Simulation summary

[TASK] As vacancy in the interfacial region of pseudomorphic In0.5Al0.5As on In0.5Ga0.5As(001), 5.1 Å from interface 1 on the In0.5Al0.5As side, at a site with 2 Al and 2 In nearest neighbours (remark: one site in one model; the same calculation in HSE06 missed its lab check): energy of the +1/-1 transition level relative to the valence-band edge of In0.5Ga0.5As = 0.67 eV
[DFT (r2SCAN)] near-interface Ga vacancy, Al2O3 on As-terminated (001) In0.5Ga0.5As, depth 5.4 Å in the In0.5Ga0.5As, upper As-terminated (001) face against Al2O3, interface 1 (remark: one site in one model; one charge is only metastable; the defect moves or rebonds away from this site; the same calculation in HSE06 missed its lab check): energy of the +3/+2 transition level relative to the valence-band edge of In0.5Ga0.5As = -0.12 eV, energy of the +3/+1 transition level relative to the valence-band edge of In0.5Ga0.5As = -0.31 eV, energy of the +2/+1 transition level relative to the valence-band edge of In0.5Ga0.5As = -0.50 eV, energy of the +1/0 transition level relative to the valence-band edge of In0.5Ga0.5As = 0.57 eV, energy of the +1/-3 transition level relative to the valence-band edge of In0.5Ga0.5As = 0.34 eV
[HISS] substitutional In on the P site near the interface of In0.5Ga0.5As grown pseudomorphically on InP(001), 8.1 Å inside the InP layer from interface no. 1, 4-fold In coordination (remark: one site in one model; one charge is only metastable; not converged with the cell's size; the same calculation in HSE06 missed its lab check): energy of the +2/+1 transition level relative to the valence-band edge of In0.5Ga0.5As = -0.23 eV